{"formula": "C22H15Cl2O6P", "sg": "P1, No. 1", "xc": "LDA", "remark": "doubtful: it includes the strain energy of another functional's geometry", "enthalpy of formation [eV/atom]": -0.3}
{"formula": "CoPt5Mn2", "sg": "P3m1, No. 156", "xc": "SevenNet-l3i5 (machine-learned potential)", "enthalpy of formation [eV/atom]": 0.0}
{"formula": "Nb3SnPb2O9", "sg": "Cmmm, No. 65", "xc": "r²SCAN", "enthalpy of formation [eV/atom]": -2.2}
{"formula": "La3Pd2O7", "sg": "I4/mmm", "xc": "PBEsol", "enthalpy of formation [eV/atom]": -2.2}
{"formula": "PtCo2TiSi4", "sg": "Pm, No. 6", "xc": "SevenNet-0 (machine-learned potential)", "enthalpy of formation [eV/atom]": -0.5}
{"formula": "C4H6O2Te2", "sg": "P-1, No. 2", "xc": "r2SCAN+D3(BJ)", "enthalpy of formation [eV/atom]": -0.3}
{"formula": "Ru2VCr2N5", "sg": "R3m", "xc": "r²SCAN", "remark": "doubtful: it includes the strain energy of another functional's geometry", "enthalpy of formation [eV/atom]": -0.3}
{"formula": "ScBiS3", "sg": "P-1", "case": "P-1 order with 75% unlike pairs", "xc": "PBEsol", "enthalpy of formation [eV/atom]": -1.1}
{"formula": "Al5Ag2Ta", "sg": "I4/mmm, No. 139", "xc": "AM05", "remark": "doubtful: it includes the strain energy of another functional's geometry", "enthalpy of formation [eV/atom]": -0.1}
{"formula": "RuNb2", "sg": "I4/mmm, No. 139", "xc": "HSE06", "remark": "doubtful: it includes the strain energy of another functional's geometry", "enthalpy of formation [eV/atom]": -0.3}
{"formula": "SnVTi2", "sg": "P4_2/mmc, No. 131", "xc": "HSE06", "remark": "doubtful: it includes the strain energy of another functional's geometry", "enthalpy of formation [eV/atom]": -0.4}
{"formula": "LaCd5Sr4", "sg": "P4/mmm, No. 123", "xc": "HSE06", "enthalpy of formation [eV/atom]": -0.3}
{"formula": "C18H10Cl2O2Te2", "sg": "P2_1/c, No. 14", "xc": "r2SCAN+D3(BJ)", "enthalpy of formation [eV/atom]": -0.1}
{"formula": "CdAuLaAs2", "sg": "P3m1, No. 156", "xc": "r²SCAN", "enthalpy of formation [eV/atom]": -0.8}
{"formula": "Ti3Pd2PtIn3", "sg": "P-62m", "xc": "r2SCAN+rVV10", "enthalpy of formation [eV/atom]": -0.5}
{"formula": "PbSi6C3Ge4", "sg": "Imm2, No. 44", "xc": "PET-OMAD-S (machine-learned potential)", "enthalpy of formation [eV/atom]": 0.3}